Simulation summary

r2SCAN+U gives tetragonal Li6CuF8 (lithium copper fluoride) (space group No. 139) an avg. Bader charge (Li) of 0.92 e, an avg. Bader charge (Cu) of 1.38 e and an avg. Bader charge (F) of -0.86 e.
DFT-r2SCAN gives Ca2RhPd3Ge4 (space group P-4m2) an avg. Bader charge (Ca) of 1.43 e, an avg. Bader charge (Rh) of -0.58 e, an avg. Bader charge (Pd) of -0.78 e and an avg. Bader charge (Ge) of 0.01 e.
DFT-r2SCAN gives MnFe4Al3 (space group P4/mmm) an avg. Bader charge (Mn) of 0.26 e, an avg. Bader charge (Fe) of -0.80 e and an avg. Bader charge (Al) of 0.98 e.
DFT-r2SCAN gives tetragonal intermetallic Zn2InGa2 (space group No. 127) an avg. Bader charge (Zn) of -0.01 e, an avg. Bader charge (In) of 0.16 e and an avg. Bader charge (Ga) of -0.07 e.
DFT-r2SCAN predicts that cubic intermetallic CaLaRh2 (space group No. 225) has an avg. Bader charge (Ca) of 1.28 e, an avg. Bader charge (La) of 1.31 e and an avg. Bader charge (Rh) of -1.29 e.
DFT-r2SCAN predicts that orthorhombic Ba3WN4 (barium tungsten nitride) (space group No. 31) has an avg. Bader charge (Ba) of 1.41 e, an avg. Bader charge (W) of 2.35 e and an avg. Bader charge (N) of -1.65 e.
DFT-r2SCAN predicts that EuPdPtAl2 (space group P4/nmm) has an avg. Bader charge (Eu) of 1.40 e, an avg. Bader charge (Pd) of -1.67 e, an avg. Bader charge (Pt) of -3.16 e and an avg. Bader charge (Al) of 1.71 e.
r2SCAN+rVV10 gives rhombohedral Cu3Pt3Te8 (copper platinum telluride) (space group No. 166) an avg. Bader charge (Cu) of 0.21 e, an avg. Bader charge (Pt) of -0.38 e and an avg. Bader charge (Te) of 0.06 e.
DFT-r2SCAN predicts that tetragonal intermetallic CrNi2Pt9 (space group No. 123) has an avg. Bader charge (Cr) of 1.20 e, an avg. Bader charge (Ni) of 0.54 e and an avg. Bader charge (Pt) of -0.25 e.
DFT-r2SCAN predicts that La2Pd3Ag (space group Pnma) has an avg. Bader charge (La) of 1.50 e, an avg. Bader charge (Pd) of -0.88 e and an avg. Bader charge (Ag) of -0.35 e.
DFT-r2SCAN predicts that Sr3Ga4Al2 (space group C2/m) has an avg. Bader charge (Sr) of 1.32 e, an avg. Bader charge (Ga) of -1.26 e and an avg. Bader charge (Al) of 0.53 e.
DFT-r2SCAN gives tetragonal intermetallic Ba2Mg4Sn3Bi (space group No. 115) an avg. Bader charge (Ba) of 1.26 e, an avg. Bader charge (Mg) of 1.44 e, an avg. Bader charge (Sn) of -2.28 e and an avg. Bader charge (Bi) of -1.43 e.